Q: What does DFT-HSE06 give for an N atom (bonded to 2 Si at 1.69 Å with an angle of 133°; 1.6 Å into the amorphous Si3N4 from the interface at the N face (000-1) of GaN) in a stack of Si3N4 on the polar faces of GaN (remark: one small model of the interface)?
A: The IAO atomic charge of nitrogen in the electronic ground state is -1.19 e.

Task: estimate the DFT-HSE06 result for an N atom (bonded to 1 N at 1.61 Å and 3 Si at 1.74 to 1.99 Å; 1.6 Å from the defect's centre; 4.7 Å into the amorphous Si3N4 from the interface at the metal face (0001) of Al0.25Ga0.75N) at an N dangling bond (backed by two Si) (charge +1; 3.5 Å into the amorphous Si3N4 from the interface at the metal face (0001) of Al0.25Ga0.75N) in a stack of Si3N4 on the polar faces of Al0.25Ga0.75N (remark: one small model of the interface).
Answer: IAO atomic charge of nitrogen in the electronic ground state -0.65 e